[BEEF-vdW] ZnSnSbBi, (11-20) surface slab, with a thickness of about 9 Å, orientation given in the ordered crystal's own axes: work function Φ = 4.52 eV
[GGA-PBEsol] CaPdAuGa2 (100) surface in P4/nmm, 6.3 Å thin film: work function Φ = 3.82 eV
[HSE] CaMg2Rh (010) surface in Pnma, 3.9 Å thin film: work function Φ = 3.24 eV
[HSEsol] HfCoSi2 (001) surface in Cmcm, 5.8 Å thin film: work function Φ = 4.60 eV
[AM05] ZrNiB4 in Cmmm, (110) surface, 11.2 Å film: work function Φ = 5.09 eV
[r²SCAN] MnNiCu2 in I-4m2, (100) surface, 5.4 Å film: work function Φ = 4.43 eV
[GGA-PBEsol] Ir3Ni (110) surface in P4/mmm, 7.6 Å thin film: work function Φ = 5.54 eV
[GGA-PBEsol] TiNi3Al4 (100) surface in I4/mmm, 5.8 Å thin film: work function Φ = 4.62 eV
[r²SCAN] Ba4Zn2In (10-11) surface in R-3m, 4.9 Å thin film: work function Φ = 2.03 eV
[r²SCAN] Sc3Ru2Co, (110) surface slab, t_film ≈ 9 Å, surface ∥ parent {110}_cubic, outermost Co → Ni: work function Φ = 4.01 eV
[LDA] Sc8AgGa2 (110) surface in C2/m, 4.4 Å thin film: work function Φ = 3.21 eV
[HSE] MnCoGe (10-10) surface in P-62m, 21.0 Å thin film: work function Φ = 4.38 eV
[GGA-PBEsol] Sc4PdIn3 (110) surface in P4/mmm, 11.6 Å thin film: work function Φ = 3.83 eV
[HSE] Sr2Ca2In2N (110) surface in I4_1/amd, 5.5 Å thin film: work function Φ = 2.77 eV
[r²SCAN] MgPdAu6 in Fmmm, (110) surface, 7.0 Å film: work function Φ = 4.99 eV
[r²SCAN+rVV10] Hf4NbN4 (001) surface in I4/m, 9.1 Å thin film: work function Φ = 3.02 eV
[GGA-PBEsol] Sc3Ru2Cu (110) surface in P4/mmm, 6.8 Å thin film: work function Φ = 4.13 eV
[GGA-PBEsol] Ti2WB2, (100) surface slab, thickness ≈ 9 Å, indices referred to the ordered cell, Sc substituted for the outermost Ti: work function Φ = 3.42 eV
[GGA-PBEsol] MoCr8 (101) surface in I4/mmm, 10.8 Å thin film: work function Φ = 4.16 eV
[SCAN+rVV10] Mg2Pd2In3 (110) surface in C2/m, 7.8 Å thin film (remark: doubtful: the cells may differ in a second way, such as a distortion that only some of them made, so their differences needn't come from the stated change): work function Φ = 3.88 eV
[HSE] ZrPtZnIn, (110) surface slab, thickness of about 9 Å, with substitution of the outermost In by Sn (remark: doubtful: this k-mesh is coarse for a metal): work function Φ = 4.17 eV
[GGA-PBEsol] RuGaO4, (001) film, about 8 Å thick ({101} on the underlying tetragonal axes), with Se for the outermost O: work function Φ = 5.10 eV
[r²SCAN] LaCoGe2 (001) surface in Cmcm, 12.6 Å thin film: work function Φ = 3.82 eV
[LDA] orthorhombic tungsten monoboride (100) surface, 7.9 Å thin film: work function Φ = 4.73 eV
[r²SCAN] molybdenum monoarsenide (MoAs) in P-6m2, (11-20) facet, 5.0 Å thin film: work function Φ = 4.68 eV
[r²SCAN] triuranium silicide (U3Si) in I4/mcm, (101) facet, 7.3 Å thin film: work function Φ = 3.35 eV
[LDA] Y6Al2O (111) surface in Fm-3m, 21.8 Å thin film: work function Φ = 3.81 eV
[r²SCAN] TiNbWAl (110) surface in F-43m, 9.0 Å thin film: work function Φ = 4.57 eV
[r²SCAN] V5GaAl2, (100) surface slab, film thickness ca. 9 Å, Miller indices {110} in the underlying tetragonal lattice, Zn substitution at the outermost Al positions: work function Φ = 4.43 eV
[r²SCAN+SOC] LaScAl2 (110) surface in P4/mmm, 5.0 Å thin film: work function Φ = 2.90 eV
[TM] NbIr in Pmma, (100) surface, 6.8 Å film: work function Φ = 4.64 eV
[WC] Zr2WGe2 (100) surface in P4/mbm, 6.8 Å thin film: work function Φ = 3.70 eV